[r2SCAN+rVV10] (010)-oriented ordered Ba0.5Ca0.5AuAs surface (space group No. 58) (remark: perhaps lowered by a distortion): surface formation energy = 0.8 J m-2
[r2SCAN+U+rVV10] (110)-oriented V2Cu5LiO8 surface (space group No. 111): surface formation energy = 0.8 J m-2
[r2SCAN] (001)-oriented Fe6Mn2Zr surface (space group No. 141): surface formation energy = 2.1 J m-2
[r2SCAN] (11-20)-oriented α-gallium fluoride surface: surface formation energy = 0.9 J m-2
[r2SCAN] VCoRuSi (space group P4/nmm), (312) surface: surface formation energy = 2.5 J m-2
[r2SCAN] (041)-oriented Ti2Cu3TlTe5 surface (space group No. 63) (remark: perhaps lowered by a distortion): surface formation energy = 0.1 J m-2
[r2SCAN] (001)-oriented Nb8Cr2O7 surface (space group No. 139), nonmagnetic calculation: surface formation energy = 1.3 J m-2
[r2SCAN+rVV10] (010)-oriented K2SiC23NPF12 surface (space group No. 6): surface formation energy = 0.3 J m-2
[r2SCAN] (10-10)-oriented wurtzite beryllium selenide surface: surface formation energy = 0.5 J m-2
[r2SCAN] SrCa2LaLuFe2Nb2As2N6S (space group I4mm), (001) surface: surface formation energy = 0.5 J m-2
[r2SCAN+rVV10] (11-20)-oriented wurtzite beryllium oxide surface: surface formation energy = 1.8 J m-2
[r2SCAN] (011)-oriented GaMn22B6 surface (space group No. 44): surface formation energy = 1.8 J m-2
[r2SCAN] ScIrZnGa (space group F-43m), (110) surface: surface formation energy = 1.2 J m-2
[r2SCAN] Co3Ni4Pt (space group Pmmm), (111) surface: surface formation energy = 2.3 J m-2
[r2SCAN] (213)-oriented AlPd2Li surface (space group No. 139): surface formation energy = 1.4 J m-2
[r2SCAN] Ba6Bi2O11 (space group P1), (201) surface (remark: may be polar): surface formation energy = 0.8 J m-2